First-principles data

formula & symmetry & theory & result & experimental value \\
\hline
Cu1 Hf5 Pb3 & P6$_{3}$/mcm, hexagonal & r²SCAN & formation energy per atom -0.18 eV atom⁻¹ & - \\
Nb2 Pd1 Ru1 Sn2 & I-42d, tetragonal & r²SCAN & DOS effective mass m$_{d}$* of the conduction band 1.9 m₀; N$_{c}$ at 300 K 6.5e+19 per cm³; E$_{CB2}$ − E$_{CB1}$ 0.00 eV; hole mass 1.5 m₀; hole DOS effective mass 5.6 m₀; effective density of states for holes at T = 300 K 3.3e+20 per cm³ & - \\
Gd3 O12 Sc5 & Ia-3d, cubic & r²SCAN & electron occupation of the 2p subshell per oxygen atom 4.9; centre of gravity of the occupied O 2p states with respect to the top of the valence band -1.49 eV & - \\
SrCaSb4 & Pm & r²SCAN+rVV10 & interband imaginary permittivity ε″ at 0.5 eV 14; interband imaginary permittivity ε″ at 0.75 eV 13; interband imaginary permittivity ε″ at 1 eV 16; interband imaginary permittivity ε″ at 1.25 eV 22; interband imaginary permittivity ε″ at 1.5 eV 22; interband imaginary permittivity ε″ at 2 eV 22 & - \\
fcc plutonium dihydride & - & r²SCAN & formation energy per atom -0.64 eV atom⁻¹ & formation enthalpy = -33.3 kcal/mol (298 K) \\
ordered HgTe$_{0.25}$Se$_{0.25}$S$_{0.5}$ & I-42m, tetragonal & r²SCAN+rVV10 & CIE 1976 lightness 63; redness (a*) -1; colour coordinate b* 2; C* (CIELAB color) 3 & - \\
Gd1 Pd1 Rh2 Tl3 Y2 & Amm2, orthorhombic & r²SCAN & mean atomic volume 21.8 Å3/atom & - \\
Sr4GaP4 & P42/nmc & r²SCAN+rVV10 & Ga–P nearest-neighbor distance 2.40 Å; Sr–Ga nearest-neighbor distance 3.07 Å & - \\
La1 Mg2 Pt1 & Cmcm, orthorhombic & r²SCAN & mean atomic volume 23.5 Å3/atom & - \\
Ga2 Ge2 O8 Sr1 & P2$_{1}$/c, monoclinic & r²SCAN & bulk modulus B 70 GPa & - \\
K2GdIrO6 & Fm-3m & r²SCAN & magnetic moment 0.50 μB/atom & - \\
Ce1 La5 P6 & C2/m, monoclinic & r²SCAN+rVV10 & mean atomic volume 27.3 Å3/atom & - \\